Computed values

Crystal & Symmetry & System & Method & Result \\
\hline
hexagonal KLiCoF₄ & P6₃ & - & r²SCAN & largest on-site spin moment 2.700 Bohr magnetons \\
trigonal VSn₃S₇Se & P3m1 & -2% biaxial strain parallel to (0001) & rev-vdW-DF2 & calculated E_gap 0.0 eV \\
monoclinic SnGe₂SiO₈ & C2/m & +1% strain applied along the [001] axis & r²SCAN+rVV10 & hole effective mass (harmonic mean over directions) 1.396 mₑ \\
rhombohedral IrPt & R3̄m & - & r²SCAN & ΔH_f 0.1 eV/atom \\